In4 Te3 (010) surface (Pnnm) | r2SCAN | EA (semi-local DFT): 4.14 eV | depth of the valence band maximum below the vacuum level in semilocal DFT: 4.60 eV
cubic double perovskite Ba2CaMoO6 | HSE06 | calculated band gap: 3.48 eV
Na2 O4 U1 (Pbam) | r2SCAN | crystallographic density D_x: 5.97 g/cm3 | energy above the lowest-energy combination of other phases: -28 meV atom⁻¹ | cohesive energy E_c: 5.53 eV per atom; vs experimental value: Na2 O4 U1 (orthorhombic, Fmmm): density = 5.51 g/cm³
Co1 Ga1 Mn2 (Imm2) | r2SCAN | G-modulus: 77 GPa | modulus of elasticity: 190 GPa
MgZr6Sn (P-6m2), dilute Ru solute | r2SCAN | solution energy of Ru: 0.46 eV | solution enthalpy ΔH_sol of Ru at the solid solubility limit: 1.90 eV | ΔV per Ru atom: -12.3 Å³
Zn8Ge4Si4AsP15 (P1) | r²SCANh | ΔH_f: -0.35 eV per atom
Fe13 Mn3 (Amm2) | r2SCAN | crystallographic density D_x: 7.65 g/cm3 | energy above the lowest-energy combination of other phases: 76 meV atom⁻¹ | cohesive energy E_c: 4.32 eV per atom | DOS(E_F): 0.73 per eV per atom
Ba1 O6 Ta2 (Pbam) | r²SCAN (on a learned potential's structures, which DFT didn't relax again where its forces were small, with any size correction from that potential's own relaxations) (remark: here with no correction for the supercell's size) | O vacancy migration barrier along the lowest-energy path: 0.77 eV
CuAu6In2 (P42/mnm), (110) surface | r2SCAN | surface energy: 0.85 J m⁻²
Al1 S1 (Pnnm) | r2SCAN | bulk modulus B: 39 GPa
Ca1 Fe3 O5 (Cmcm) | r2SCAN | bulk modulus B: 180 GPa
O2 Sr1 Zn1 (Pnma), neutral Sr vacancy | r2SCAN | change in total supercell magnetisation on introducing a vacancy: 0.18 μB
Te1 Th2 Zn2 (R-3m) | r2SCAN | ΔH_f: -0.75 eV per atom
Ni2 Si2 Zr1 (I4/mmm) | r2SCAN | minimum swap energy ΔE_swap over pairs of unlike atoms: 2.13 eV
B1 N15 Ti24 (R3), no spin | r2SCAN | volume: 11.2 Å^3/atom
Ag3TeS (P-1) | r²SCAN+rVV10 (remark: with most of the surface rearranged) | elongation of the Wulff shape: 1.05 | flatness of the Wulff construction: 1.353 | fractional area of the dominant set of symmetry-equivalent faces on the Wulff polyhedron: 18 % | surface energy weighted by Wulff facet area fractions: 0.43 J m⁻² | formation energy of a 5 nm nanoparticle: 0.044 eV per atom | Wadell sphericity of the Wulff polyhedron: 0.91
Ba2ZnF6 (I4/mmm) | HSE06 | ΔH_f: -3.51 eV per atom
Mg1 O48 Pb15 Sb8 Tm8 (P1) | r²SCANh (remark: 4f levels left out) | calculated band gap including spin-orbit coupling: 3.82 eV
Ni5 S2 Si1 (I4/mmm), neutral S vacancy | r2SCAN | change in total supercell magnetisation on introducing a vacancy: 1.07 μB
Ge7 Hf1 S48 Si16 (10-1) surface (C2) | r2SCAN | surface energy: 0.76 J m⁻²
Hf2 N3 Sc2 (101) surface (C2/m) | r2SCAN | surface energy: 1.66 J m⁻²
AlGeSe (R-3m) | vdW-DF-cx | total magnetic moment per atom: 0.00 Bohr magnetons per atom
KLiO (Cmce) | PBE0 | ΔH_f: -1.44 eV per atom
TiSi (Cmcm) | r2SCAN | total magnetic moment per atom: 0.00 Bohr magnetons per atom